DFT results

At the r²SCAN on r²SCAN+rVV10 geometries level, a C atom (bonded to O and 2 C; one of 2 alike) of intact adsorbed acetylacetone (enol) on amorphous HfO2 with a surface fluorine density of 6.7 nm⁻² (coverage 0.84 per nm²) (remark: one small patch, and a learned potential made the glass; the surface is metastable, as it has a lower form; less sure, as electrons probably drifted into a level that the hole pulls down) shows a Bader charge of C with the core hole (hole charge included) of -0.47 e and an adsorbate's uptake of Bader electrons in response to core ionisation (overstates the charge transfer) of 0.20.
According to r²SCAN on r²SCAN+rVV10 geometries, a C atom (in C3H7AlO; bonded to H, O and 2 C) of the adsorbed product of the step O-H* + O-AlMe(OiPr)* → (O)2Al(OiPr)* + CH4 (earlier: AlMe2(OiPr) monomer binds at O-H and loses Me as CH4) on amorphous InGaZnO4 with 6.9 OH groups/nm² (coverage 0.86 per nm²) (remark: one small patch, and a learned potential made the glass; the surface is metastable, as it has a lower form; the product may have lower forms) has a Bader effective charge of carbon in the ground state of 0.47 e, a Bader charge of C with the core hole (hole charge included) of -0.59 e and an adsorbate's uptake of Bader electrons in response to core ionisation (overstates the charge transfer) of 0.16.
According to r²SCAN on r²SCAN+rVV10 geometries, a C atom (in a molecule with no bond to the surface; bonded to H, 2 C and Hf; one of 5 alike) of intact adsorbed HfCp(NMe2)3 on low-cristobalite SiO2 (101) facet carrying trimethylsilyloxy groups at 2.4/nm² and OH at 2.4/nm² (coverage 0.61 per nm²) (remark: one of several forms of this termination) has a Bader effective charge of carbon in the ground state of -0.26 e, a Bader charge of C with the core hole (hole charge included) of -1.27 e, an adsorbate's uptake of Bader electrons in response to core ionisation (overstates the charge transfer) of 0.05 and a highest minus lowest initial-state C 1s core-level shift (CLS) among like atoms of 0.09 eV.
At the r²SCAN on r²SCAN+rVV10 geometries level, a C atom (in C5H7O2; bonded to H and 2 C) of reacted acetylacetone (enol) (split into C5H7O2 (on Zr) and H (on O)) on clean monoclinic ZrO2(001) surface (coverage 0.93 per nm²) (remark: the surface is metastable, as it has a lower form; other products may be lower) shows a Bader effective charge of carbon in the ground state of 0.00 e, a Bader charge of C with the core hole (hole charge included) of -1.26 e and an adsorbate's uptake of Bader electrons in response to core ionisation (overstates the charge transfer) of 0.16.
According to r²SCAN, interstitial C next to interstitial F in 4H-SiC (P63mc) (4H polytype, charge -3) has a net atomic charge from Bader analysis for one C atom 1.2 Å from the center of the defect of -1.93 e, a net atomic charge from Bader analysis for one Si atom 1.4 Å from the center of the defect of 2.76 e, a net atomic charge from Bader analysis for one C atom 1.6 Å from the center of the defect of -2.10 e, a net atomic charge from Bader analysis for one Si atom 2.1 Å from the center of the defect of 2.79 e, a C Bader charge averaged over 2 atoms located 2.4 Å from the center of the defect of -2.74 e and a net atomic charge from Bader analysis for one Si atom 2.6 Å from the center of the defect of 2.79 e.
According to r²SCAN on r²SCAN+rVV10 geometries, a C atom (bonded to 2 H, N and C; C-N 1.46 Å, C-C 1.53 Å; one of 3 alike) of intact adsorbed Hf(NEtMe)4 on bare (111) slab of bixbyite-phase In2O3 (coverage 0.56 per nm²) has a Bader effective charge of carbon in the ground state of 0.46 e, a Bader charge of C with the core hole (hole charge included) of -0.71 e, an adsorbate's uptake of Bader electrons in response to core ionisation (overstates the charge transfer) of 0.16 and a highest minus lowest initial-state C 1s core-level shift (CLS) among like atoms of 0.34 eV.
At the r²SCAN on r²SCAN+rVV10 geometries level, a C atom (in CH3Cl2Si; bonded to 3 H and Si) of reacted SiMeCl3 (split into CH3Cl2Si (on Si and Ti) and Cl (on Ti)) on clean C54-TiSi2(001) (coverage 0.64 per nm²) (remark: the thin slab distorts; the surface is metastable, as it has a lower form; other products may be lower) shows a Bader effective charge of carbon in the ground state of -0.75 e.
At the r²SCAN on r²SCAN+rVV10 geometries level, a C atom (in CH3In; bonded to 3 H and In) of reacted InMe3 (split into CH3In (on Co and Si), CH3 (on Co and Si) and CH3 (on Si)) on Si-terminated bare CoSi2(111) surface (outermost trilayer Si-Co-Si) (coverage 0.91 per nm²) (remark: other products may be lower) shows a Bader effective charge of carbon in the ground state of -0.40 e, a Bader charge of C with the core hole (hole charge included) of -1.18 e and an adsorbate's uptake of Bader electrons in response to core ionisation (overstates the charge transfer) of 0.81.
At the r²SCAN on r²SCAN+rVV10 geometries level, a C atom (in C4H10AlO; bonded to H, O and 2 C) of the adsorbed product of the step AlMe2(OiPr) → AlMe(OiPr)* + Me* on clean (100) surface of germanium with p(2×2) ordering of buckled dimers (coverage 0.78 per nm²) (remark: the product may have lower forms; less sure, as electrons probably drifted into a level that the hole pulls down) shows a Bader charge of C with the core hole (hole charge included) of -0.61 e and an adsorbate's uptake of Bader electrons in response to core ionisation (overstates the charge transfer) of 0.26.
According to r²SCAN on r²SCAN+rVV10 geometries, a C atom (in C3H9Si; bonded to 3 H and Si; one of 3 alike) of the adsorbed product of the step SiHMe3 → SiMe3* + H* on bare Al(111) slab (coverage 0.91 per nm²) (remark: the product may have lower forms) has a Bader effective charge of carbon in the ground state of -0.75 e, a Bader charge of C with the core hole (hole charge included) of -1.40 e and an adsorbate's uptake of Bader electrons in response to core ionisation (overstates the charge transfer) of 0.45.
According to r²SCAN on r²SCAN+rVV10 geometries, a C atom (in C5H5MgO3; bonded to H, 2 C and Mg) of the adsorbed product of the step O-Mg(C5H5)* + O3 → O-Mg(C5H5O3)* (earlier: MgCp2 binds at O-H and loses Cp as CpH) on (111) facet of MgO, hydroxylated to 13.1 bridging OH per nm² (coverage 1.09 per nm²) (remark: the product may have lower forms) has a Bader effective charge of carbon in the ground state of -0.37 e, a Bader charge of C with the core hole (hole charge included) of -1.22 e and an adsorbate's uptake of Bader electrons in response to core ionisation (overstates the charge transfer) of 0.10.
According to r²SCAN on r²SCAN+rVV10 geometries, a C atom (in C6H7; bonded to H and 2 C, and to Ni of the surface; one of 3 alike) of reacted Pt(MeCp)Me3 (split into C2H6Pt (on Ni and Si), C6H7 (on Ni and Si) and CH3 (on Si)) on clean (010)-oriented NiSi surface (Pnma convention, b shorter than a and c) (coverage 0.89 per nm²) (remark: the thin slab distorts; the surface is metastable, as it has a lower form; other products may be lower) has a Bader effective charge of carbon in the ground state of -0.11 e, a Bader charge of C with the core hole (hole charge included) of -1.23 e, an adsorbate's uptake of Bader electrons in response to core ionisation (overstates the charge transfer) of 0.78 and a highest minus lowest initial-state C 1s core-level shift (CLS) among like atoms of 0.42 eV.
At the r²SCAN on r²SCAN+rVV10 geometries level, a C atom (bonded to H and 2 C; C-C 1.39 Å) of intact adsorbed pyridine on clean a-Al2O3 slab (coverage 0.90 per nm²) (remark: one small patch, and a learned potential made the glass; a bond of the surface opens) shows a Bader effective charge of carbon in the ground state of 0.01 e.
According to r²SCAN on r²SCAN+rVV10 geometries, a C atom (bonded to O and 2 C, and to Ru of the surface; C-O 1.30 Å, C-C 1.46 to 1.49 Å, C-surface Ru 2.48 Å) of intact adsorbed Ru(acac)3 on bare Ru(0001) slab (coverage 0.63 per nm²) (remark: partly dissociated, with a bond stretched by over 18%) has a Bader effective charge of carbon in the ground state of 0.66 e, a Bader charge of C with the core hole (hole charge included) of -0.47 e and an adsorbate's uptake of Bader electrons in response to core ionisation (overstates the charge transfer) of 0.93.
At the r²SCAN on r²SCAN+rVV10 geometries level, a C atom (in C4H10AlO; bonded to 3 H and C; one of 2 alike) of the adsorbed product of the step O-H* + AlMe2(OiPr) → O-AlMe(OiPr)* + CH4 on hydroxylated (0001) slab of wurtzite ZnO (bridging OH: 5.6 nm⁻²) (coverage 0.92 per nm²) (remark: the slab has an unscreened polarization field; the product may have lower forms) shows a Bader effective charge of carbon in the ground state of -0.01 e, a Bader charge of C with the core hole (hole charge included) of -1.10 e, an adsorbate's uptake of Bader electrons in response to core ionisation (overstates the charge transfer) of 0.12 and a highest minus lowest initial-state C 1s core-level shift (CLS) among like atoms of 0.15 eV.
According to r²SCAN on r²SCAN+rVV10 geometries, a C atom (bonded to O and Mo; one of 2 alike) of intact adsorbed Mo(CO)6 on bare Ta(110) slab (coverage 0.81 per nm²) has a Bader effective charge of carbon in the ground state of 0.88 e, a Bader charge of C with the core hole (hole charge included) of 0.26 e and an adsorbate's uptake of Bader electrons in response to core ionisation (overstates the charge transfer) of 0.92.